Calculated properties

GaAlIn2Se6 (space group P1) (+0.75% [001] uniaxial strain) was studied in BEEF-vdW (remark: doubtful), where its directionally averaged hole effective mass (harmonic mean) equals 0.427 m0.
Within OFR2, CrRbSe2 (space group R-3m) (remark: doubtful) is found to have a directionally averaged hole effective mass (harmonic mean) of 0.979 m0.
C7H6N4Se3 (space group P-1) was studied in rVV10 (remark: doubtful), where its directionally averaged hole effective mass (harmonic mean) equals 4.354 m0.
In3AlP3As (space group P3m1) (-2.25% biaxial strain in the (0001) plane) was studied in r2SCAN+D4, where its directionally averaged hole effective mass (harmonic mean) equals 0.231 m0, its total energy per atom referenced to zero strain equals 12.63 meV/atom and its average in-plane stress (σxx + σyy)/2 (tensile > 0) equals -3.672 GPa.
Within TASK, ScZn2SbO6 (space group R3) (remark: doubtful) is found to have a directionally averaged hole effective mass (harmonic mean) of 3.611 m0.
Within DFT (r2SCAN), Rb3KCu2Sb2 (space group Pm) (-2.4% uniaxial strain along [100]) (remark: doubtful) is found to have a directionally averaged hole effective mass (harmonic mean) of 2.038 m0.
Within DFT (LDA), C5H4N2O3Se2 (space group P-1) is found to have a directionally averaged hole effective mass (harmonic mean) of 2.211 m0.
Mg2ScBiO6 (space group R3) was studied in WC, where its directionally averaged hole effective mass (harmonic mean) equals 2.175 m0.
SnMg2SiAs4 (space group I-4) (under biaxial strain of +2% in the (100) plane, other dimensions fixed) was studied in BLYP+D3(BJ), where its directionally averaged hole effective mass (harmonic mean) equals 0.200 m0.
MnTiO4 (space group P21/c) (biaxial ε∥ = -1%, (001) plane) was studied in DFT (r2SCAN), where its directionally averaged hole effective mass (harmonic mean) equals 1.900 m0, its highest spin moment of any atom equals 2.736 Bohr magnetons, its total energy per atom referenced to zero strain equals 2.926 meV/atom and its average in-plane stress (σxx + σyy)/2 (tensile > 0) equals -4.435 GPa.
Within HISS, Ge3Sn2Se2Te3 (space group C2/m) (remark: doubtful: the gap is so narrow that the bands may be inverted) is found to have a directionally averaged hole effective mass (harmonic mean) of 0.038 m0.
InCs2Cl5 (space group P4/mmm) (-1% [100] uniaxial strain) was studied in DFT (r2SCAN) (remark: doubtful), where its directionally averaged hole effective mass (harmonic mean) equals 1.728 m0.